Simulation summary

ωB97M-V//r2SCAN+rVV10 predicts that the reaction NH2* → NH2(g) (desorption of a radical) at a surface Si atom at a step's edge on bilayer-stepped 4H-SiC(000-1), otherwise H-saturated (neighbouring Si capped by H, 2.62 nm² simulation cell) (remark: not checked against measurements) has an energy of desorption of 4.82 eV. rev-vdW-DF2//r2SCAN+rVV10 predicts that the reaction C2H5* → C2H5(g) (desorption of a radical) at a surface As atom on otherwise clean GaAs(001)-c(4×4)β (a neighbouring As bears nothing, the dimer is the middle one of its block, 1.28 nm² cell) (remark: not checked against measurements) has an energy of desorption of 1.32 eV.